Simulation summary

Si40O40N18C10H14 model of amorphous SiOCN with 11 at.% hydrogen, reaction Si-N + HF → Si-F + H-N of one molecule with one Si-N bond, lowest of all such bonds tested by rev-vdW-DF2 on r2SCAN+rVV10 geometries (remark: barely checked against measurements; the glass is a bond-switching model; probably about 0.2 eV too low, to judge by coupled cluster on molecules; the molecule may have easier ways to react) => barrier height ΔE‡ relative to the infinitely separated molecule and glass -0.09 eV
a-Si3N4 with 4.3 NH2/nm² and 4.3 NH/nm², reaction N-H* + Ru(tmm)(CO)3 → N-Ru(CO)3(tmm·H)* (Ru(tmm)(CO)3 = tricarbonyl(trimethylenemethane)ruthenium) at a full inhibitor layer of acetylacetone (enol) (bound by Hacac + NH2* → C5H7O2* + NH3; 3.4 per nm²), A = 1.16 nm² per cell by ωB97M-V//r2SCAN+rVV10 (remark: not checked against measurements; from a constrained structure, not a true saddle; its edge-sharing tetrahedra may be unusually reactive; one patch of a glass that a learned potential made; the slab has a lower form) => apparent activation energy relative to the separated reactants 3.44 eV, E_TS − E_IS, with the adsorbed state as initial state (IS) 3.98 eV, shift of the transition-state energy by the inhibitor, inhibited less uninhibited surface, each at its best site 2.89 eV
bare Co(0001), reaction CoCp2 → Co(C5H5)* + C5H5* (CoCp2 = bis(cyclopentadienyl)cobalt) at a full inhibitor layer of bis(dimethylamino)dimethylsilane (bound by SiMe2(NMe2)2 → SiC6H17N2* + ½ H2; 0.7 per nm²), 1.47 nm² cell by optB88-vdW//r2SCAN+rVV10 (remark: not checked against measurements; from a constrained structure, not a true saddle; the inhibitors move aside, over an unknown barrier) => apparent activation energy relative to the separated reactants 0.03 eV, E_TS − E_IS, with the adsorbed state as initial state (IS) 1.21 eV, shift of the transition-state energy by the inhibitor, inhibited less uninhibited surface, each at its best site 0.86 eV
Si32P4O74 model of phosphosilicate glass with one phosphorus atom per eight silicon atoms, reaction P=O + HF → P(F)-OH of one molecule with one P=O bond, at one 1.45 Å bond picked for a low product, with the attacked P bonded to 4 O, and the double bond's O to 1 P by r2SCAN on r2SCAN+rVV10 geometries (remark: barely checked against measurements; the glass is a bond-switching model; probably about 0.2 eV too low, to judge by coupled cluster on molecules) => barrier height ΔE‡ relative to the infinitely separated molecule and glass 0.45 eV, activation barrier ΔE‡ referenced to the molecule's most stable precursor state at the bond 1.03 eV
pristine TiN(100), reaction Mo(PhEt)2 → Mo(PhEt)* + PhEt* (Mo(PhEt)2 = bis(ethylbenzene)molybdenum) at a full inhibitor layer of butylphosphonic acid (bound by BuPO3H2 → PC4H10O3* + ½ H2; 5.6 per nm²), A = 1.78 nm² per cell by optB88-vdW//r2SCAN+rVV10 (remark: not checked against measurements; a surface atom is drawn up, over an unknown barrier; from a constrained structure, not a true saddle; its electronic state is in doubt; the inhibitors move aside, over an unknown barrier) => apparent activation energy relative to the separated reactants 10.28 eV, E_TS − E_IS, with the adsorbed state as initial state (IS) 11.02 eV, shift of the transition-state energy by the inhibitor, inhibited less uninhibited surface, each at its best site 10.45 eV
clean (110) surface of tungsten, reaction HfCl4 → HfCl3* + Cl* at a full inhibitor layer of acetylacetone (enol) (bound by Hacac → C5H7O2* + ½ H2; 2.7 per nm²), A = 1.48 nm² per cell by optB88-vdW//r2SCAN+rVV10 (remark: not checked against measurements; from a constrained structure, not a true saddle; the top may be a constrained point on the way into the layer) => apparent activation energy relative to the separated reactants 0.21 eV, shift of the transition-state energy by the inhibitor, inhibited less uninhibited surface, each at its best site 2.66 eV
clean (110) surface of molybdenum, reaction Mo(NMe2)4 → C8H23MoN4* + H* (by C-H scission; Mo(NMe2)4 = tetrakis(dimethylamido)molybdenum) at a full inhibitor layer of acetic acid (bound by AcOH → C2H3O* + O* + ½ H2; 3.9 per nm²), A = 1.54 nm² per cell by optB88-vdW//r2SCAN+rVV10 (remark: not checked against measurements; an unconfirmed saddle) => apparent activation energy relative to the separated reactants -0.11 eV, shift of the transition-state energy by the inhibitor, inhibited less uninhibited surface, each at its best site 3.31 eV
hydroxylated monoclinic ZrO2(-111) with 4.5 bridging OH nm⁻², reaction [C4H9S]* + Ru(tmm)(CO)3 → [C4H9S]Ru(tmm)(CO)2* + CO (Ru(tmm)(CO)3 = tricarbonyl(trimethylenemethane)ruthenium) at a full inhibitor layer of butanethiol (bound by BuSH + OH* → C4H9S* + H2O; 3.0 per nm²), A = 1.33 nm² per cell by r2SCAN+rVV10 (remark: not checked against measurements; an unconfirmed saddle) => apparent activation energy relative to the separated reactants 0.94 eV, E_TS − E_IS, with the adsorbed state as initial state (IS) 1.77 eV
clean (111) surface of copper, reaction HfCp(NMe2)3 → C11H22HfN3* + H* (by C-H scission; HfCp(NMe2)3 = (cyclopentadienyl)tris(dimethylamido)hafnium) at a full inhibitor layer of 1-octanethiol (bound by OctSH → C8H17S* + ½ H2; 6.1 per nm²), less one molecule per cell,, A = 1.48 nm² per cell by rev-vdW-DF2//r2SCAN+rVV10 (remark: not checked against measurements; a lower path may exist; a surface atom is drawn up, over an unknown barrier; from a constrained structure, not a true saddle) => apparent activation energy relative to the separated reactants 5.44 eV, E_TS − E_IS, with the adsorbed state as initial state (IS) 5.95 eV, shift of the transition-state energy by the inhibitor, inhibited less uninhibited surface, each at its best site 5.78 eV
borosilicate glass with four B to 15 Si (modelled as Si30B8O72), reaction Si-O + HF → Si-F + H-O of one molecule with one Si-O bond, at one 1.63 Å bond picked as typical, with the attacked Si bonded to 4 O, and the leaving O to 2 Si at an angle of 126° to the bond by r2SCAN on r2SCAN+rVV10 geometries (remark: barely checked against measurements; the glass is a bond-switching model; probably about 0.2 eV too low, to judge by coupled cluster on molecules; the highest of 2 saddles) => barrier height ΔE‡ relative to the infinitely separated molecule and glass 1.10 eV, activation barrier ΔE‡ referenced to the molecule's most stable precursor state at the bond 1.35 eV
a-HfO2 with an OH site density of 6.7 sites/nm², reaction HfCl4 → HfCl3* + Cl* at a full inhibitor layer of (dimethylamino)trimethylsilane (bound by SiMe3(NMe2) + H* → SiC3H9* + C2H7N; 2.5 per nm²), A = 1.19 nm² per cell by ωB97M-V//r2SCAN+rVV10 (remark: not checked against measurements; a higher saddle may lie on the way; from a constrained structure, not a true saddle; one patch of a glass that a learned potential made) => apparent activation energy relative to the separated reactants -1.42 eV, E_TS − E_IS, with the adsorbed state as initial state (IS) 0.16 eV, shift of the transition-state energy by the inhibitor, inhibited less uninhibited surface, each at its best site 1.13 eV
a-Al2O3 with an OH site density of 7.2 sites/nm², reaction [C4H9O3P]H* + HfCl4 → [C4H9O3P]HfCl3* + HCl at a full inhibitor layer of butylphosphonic acid (bound by BuPO3H2 + OH* → PC4H10O3* + H2O; 5.4 per nm²), less one molecule per cell,, A = 1.11 nm² per cell by HSE06-D3(BJ)//r2SCAN+rVV10 (remark: not checked against measurements; one patch of a glass that a learned potential made; the reference layer relaxed to a lower form; the slab has a lower form) => apparent activation energy relative to the separated reactants -0.13 eV, E_TS − E_IS, with the adsorbed state as initial state (IS) 0.72 eV
non-crystalline Si2N2O, reaction Si-O + HCl → Si-Cl + H-O of one molecule with one Si-O bond, lowest of all such bonds tested by rev-vdW-DF2 on r2SCAN+rVV10 geometries (remark: barely checked against measurements; a learned potential made the glass; probably about 0.2 eV too low, to judge by coupled cluster on molecules; the molecule may have easier ways to react; the attacked bond doesn't fully break) => barrier height ΔE‡ relative to the infinitely separated molecule and glass 0.39 eV
organosilicate glass (SiCOH) with CH3/Si = 2/3 (Si27C18O45H54 model), reaction Si-O + HBr → Si-Br + H-O of one molecule with one Si-O bond, avg. over 3 typical bond sites by rev-vdW-DF2 on r2SCAN+rVV10 geometries (remark: barely checked against measurements; the glass is a bond-switching model; probably about 0.2 eV too low, to judge by coupled cluster on molecules) => barrier height ΔE‡ relative to the infinitely separated molecule and glass 1.21 eV, activation barrier ΔE‡ referenced to the molecule's most stable precursor state at the bond 1.53 eV
Cu2O(100) surface bearing 5.6 bridging OH groups per nm², representing the native oxide of copper, reaction O-H* + HfCl4 → O-HfCl3* + HCl at a full inhibitor layer of bis(dimethylamino)dimethylsilane (bound by SiMe2(NMe2)2 + H* → SiC4H12N* + C2H7N; 1.4 per nm²), A = 1.43 nm² per cell by optB88-vdW//r2SCAN+rVV10 (remark: not checked against measurements) => apparent activation energy relative to the separated reactants -0.38 eV, E_TS − E_IS, with the adsorbed state as initial state (IS) 1.07 eV, shift of the transition-state energy by the inhibitor, inhibited less uninhibited surface, each at its best site 0.30 eV, ΔE_r for forming the adsorbed products from the non-interacting reactants -0.62 eV, E(separated products) − E(separated reactants) -0.45 eV
amorphous SiO2 with 4.1 OH per nm², reaction [C2H3O2]* + MoO2Cl2 → Cl* + [C2H3O2]MoO2Cl at a full inhibitor layer of acetic acid (bound by AcOH + OH* → C2H3O2* + H2O; 3.4 per nm²), 1.45 nm² cell by ωB97M-V//r2SCAN+rVV10 (remark: not checked against measurements; a higher saddle may lie on the way; an unconfirmed saddle; one patch of a glass that a learned potential made; the slab has a lower form) => apparent activation energy relative to the separated reactants 0.70 eV, E_TS − E_IS, with the adsorbed state as initial state (IS) 1.51 eV